DFT results

formula; case; theory; remark; result
Ge (Fd-3m) with Cd on 0.781% of the Ge sites (3.4×10²⁰ cm⁻³); periodic array of neutral dopants, at the undoped r2SCAN lattice, no spin-orbit coupling, conduction band edge taken at L; TASK on r2SCAN geometries; the same calculation in HSE06 missed its lab check; "blue shift of the absorption edge of the undoped host at the same hole concentration in jellium 0.668 eV; hole optical mass in the jellium-doped pure host at equal carrier density 0.268 mₑ; ħω_p (unscreened, undoped host with jellium background, equal hole density) 1.87 eV"
heavily phosphorus-doped ZnSe (F-43m, 1.4×10²¹ dopant atoms/cm³ on 6.25% of the selenium sites); periodic array of neutral dopants, at the undoped r2SCAN lattice, no spin-orbit coupling; LAK on r2SCAN geometries; the same calculation in HSE06 missed its lab check; absorption-edge blueshift 0.315 eV
InN (space group P6_3mc) doped with 4.5×10²⁰ cm⁻³ of Si replacing 1.39% of the In atoms; periodic array of neutral dopants, at the undoped r2SCAN lattice, no spin-orbit coupling; r2SCAN meta-GGA; the same calculation in HSE06 missed its lab check; "blue shift of the absorption edge of the undoped host at the same electron concentration in jellium 1.351 eV; optical effective mass m*_opt of the dopant-free host with as many extra electrons and a uniform neutralizing background 0.334 mₑ; unscreened Drude plasma energy with the dopants replaced by jellium at the same free-electron density 1.36 eV"